{"compound": "PdPt4PbGe", "space_group": "P4/mmm", "method": "DFT (r2SCAN)", "ρ [g/cm^3]": 16.49, "energy relative to the most stable decomposition products [meV atom⁻¹]": -12, "cohesive energy of the solid [eV/atom]": 5.10, "DOS at E_F [per eV per atom]": 0.15}
{"compound": "CsRbPt", "space_group": "P63/mmc, No. 194", "method": "r2SCAN+rVV10", "ρ [g/cm^3]": 6.72, "cohesive energy of the solid [eV/atom]": 2.59}
{"compound": "Zn2SnAs2", "space_group": "P-3m1, No. 164", "method": "DFT (r2SCAN)", "ρ [g/cm^3]": 6.22, "energy relative to the most stable decomposition products [meV atom⁻¹]": 97, "DOS at E_F [per eV per atom]": 0.09}
{"compound": "TiGePo", "space_group": "P4/nmm, No. 129", "method": "DFT (r2SCAN)", "ρ [g/cm^3]": 7.82, "cohesive energy of the solid [eV/atom]": 4.05, "DOS at E_F [per eV per atom]": 0.32}
{"compound": "AcGa2", "space_group": "P6/mmm, No. 191", "method": "r2SCAN+rVV10", "ρ [g/cm^3]": 7.89, "cohesive energy of the solid [eV/atom]": 4.07, "DOS at E_F [per eV per atom]": 0.447}
{"compound": "ThCo2B6", "space_group": "Immm, No. 71", "method": "DFT (r2SCAN)", "ρ [g/cm^3]": 8.34, "energy relative to the most stable decomposition products [meV atom⁻¹]": 95, "cohesive energy of the solid [eV/atom]": 6.28, "DOS at E_F [per eV per atom]": 0.35}
{"compound": "NaSrSn2", "space_group": "Cmcm, No. 63", "method": "DFT (r2SCAN)", "ρ [g/cm^3]": 4.58, "cohesive energy of the solid [eV/atom]": 2.72, "DOS at E_F [per eV per atom]": 0.319}
{"compound": "LiMgPt2", "space_group": "Imm2, No. 44", "method": "DFT (r2SCAN)", "ρ [g/cm^3]": 11.86, "DOS at E_F [per eV per atom]": 0.408}
{"compound": "PbI2", "space_group": "Pnma, No. 62", "method": "r2SCAN+rVV10", "ρ [g/cm^3]": 6.62, "energy relative to the most stable decomposition products [meV atom⁻¹]": 24, "cohesive energy of the solid [eV/atom]": 2.71, "observed": "PbI2 (P-3m1): cohesive energy = 139.7 kcal/mol, or 2.019 eV per atom; PbI2 (hexagonal (brucite type), P-3m1): density = 6.16 g/cm³"}
{"compound": "BaTaO2N", "space_group": "Ima2, No. 46", "method": "DFT (r2SCAN)", "ρ [g/cm^3]": 8.61, "energy relative to the most stable decomposition products [meV atom⁻¹]": 11, "cohesive energy of the solid [eV/atom]": 6.74}
{"compound": "WO3", "space_group": "P63, No. 173", "method": "DFT (LDA)", "ρ [g/cm^3]": 8.26, "observed": "WO3 (P21/c): density = 7.16 g/cm³"}
{"compound": "ZrTaB2N", "space_group": "R3m, No. 160", "method": "DFT (r2SCAN)", "ρ [g/cm^3]": 9.93, "energy relative to the most stable decomposition products [meV atom⁻¹]": 125, "cohesive energy of the solid [eV/atom]": 7.31, "DOS at E_F [per eV per atom]": 0.18}
{"compound": "LaThN2Cl", "space_group": "P3m1, No. 156", "method": "DFT (r2SCAN)", "ρ [g/cm^3]": 6.89, "energy relative to the most stable decomposition products [meV atom⁻¹]": -74, "cohesive energy of the solid [eV/atom]": 6.31}
{"compound": "SrPd2Be2", "space_group": "I4/mmm", "method": "DFT-PBEsol", "ρ [g/cm^3]": 6.31, "DOS at E_F [per eV per atom]": 0.28}
{"compound": "ScRh6Ir2", "space_group": "Immm", "method": "DFT (r2SCAN)", "ρ [g/cm^3]": 13.45, "cohesive energy of the solid [eV/atom]": 5.90, "DOS at E_F [per eV per atom]": 1.194}
{"compound": "TiO2", "space_group": "P2/m, No. 10", "method": "DFT (r2SCAN)", "ρ [g/cm^3]": 4.08, "energy relative to the most stable decomposition products [meV atom⁻¹]": 35, "cohesive energy of the solid [eV/atom]": 6.75, "observed": "TiO2 (phase not stated): cohesive energy = 6.45 eV per atom (heats of formation); TiO2 (rutile, P42/mnm): density = 4.3 g/cm³ (298 K)"}
{"compound": "NaBiSn2Te4", "space_group": "P2/m, No. 10", "method": "r2SCAN+rVV10", "ρ [g/cm^3]": 6.44, "energy relative to the most stable decomposition products [meV atom⁻¹]": 31, "cohesive energy of the solid [eV/atom]": 3.01, "DOS at E_F [per eV per atom]": 0.07}
{"compound": "Rh2IrZnAl2", "space_group": "P4/mmm", "method": "DFT (r2SCAN)", "ρ [g/cm^3]": 10.80, "energy relative to the most stable decomposition products [meV atom⁻¹]": -8, "cohesive energy of the solid [eV/atom]": 5.38, "DOS at E_F [per eV per atom]": 0.19}
{"compound": "LiSr2PdH5", "space_group": "Pmmm, No. 47", "method": "DFT (r2SCAN)", "ρ [g/cm^3]": 4.33, "energy relative to the most stable decomposition products [meV atom⁻¹]": 37, "cohesive energy of the solid [eV/atom]": 2.90, "DOS at E_F [per eV per atom]": 0.21}
{"compound": "Cs2NiVBr6", "space_group": "Fm-3m, No. 225", "method": "r2SCAN+U+rVV10", "ρ [g/cm^3]": 4.87, "energy relative to the most stable decomposition products [meV atom⁻¹]": 81}
{"compound": "GaGe4Si3", "space_group": "P-43m", "system": "no spin", "method": "DFT (r2SCAN)", "ρ [g/cm^3]": 4.24, "cohesive energy of the solid [eV/atom]": 3.97, "DOS at E_F [per eV per atom]": 0.348}
{"compound": "BaZnO2", "space_group": "P3121, No. 152", "method": "DFT (r2SCAN)", "ρ [g/cm^3]": 5.80, "energy relative to the most stable decomposition products [meV atom⁻¹]": -11, "cohesive energy of the solid [eV/atom]": 4.56}
{"compound": "Rh6Sn5B2", "space_group": "P-62m, No. 189", "method": "DFT (r2SCAN)", "ρ [g/cm^3]": 9.71, "energy relative to the most stable decomposition products [meV atom⁻¹]": -13, "cohesive energy of the solid [eV/atom]": 5.19, "DOS at E_F [per eV per atom]": 0.25}
{"compound": "SrPd2In2", "space_group": "I4/mmm, No. 139", "method": "DFT-PBEsol", "ρ [g/cm^3]": 7.49, "DOS at E_F [per eV per atom]": 0.45}